{"formula": "Ta4ZrHf", "sg": "F-43m, #216", "xc": "r2SCAN", "per-atom electron population of the occupied Hf(5d) states": 2.8, "occupied Hf 5d band center relative to the Fermi level [eV]": -1.13, "per-atom electron population of the occupied Zr(4d) states": 2.9, "occupied Zr 4d band center relative to the Fermi level [eV]": -1.09, "per-atom electron population of the occupied Ta(5d) states": 4.1, "occupied Ta 5d band center relative to the Fermi level [eV]": -1.43}
{"formula": "AuV15", "sg": "Pmmm, #47", "xc": "r2SCAN", "magnetic moment [μB/atom]": 0.0}
{"formula": "Ni5SbAs", "sg": "P4/mmm, #123", "xc": "r2SCAN", "saturation magnetisation μ_0M_s [T]": 0.060, "spin polarisation at the Fermi level [%]": -5}
{"formula": "FeCoPd4", "sg": "P4/mmm", "xc": "r2SCAN", "ΔE_f [eV per atom]": -0.1}